{"compound": "bare Mo(110) slab", "system": "full inhibitor layer of butanal (bound by butanal → C4H7O* + ½ H2), 1.54 nm² cell, 5.9 molecules per nm²", "method": "r²SCAN+rVV10", "⟨d(C–Mo)⟩ for bonds to the surface [Å]": 2.39, "⟨d(O–Mo)⟩ for bonds to the surface [Å]": 2.19, "average Bader partial charge of the largest surface-bound fragment of a molecule [e]": -0.93, "difference in cell dipole moment, inhibited minus uninhibited surface (positive if its positive end points outward) [e Å]": 1.40}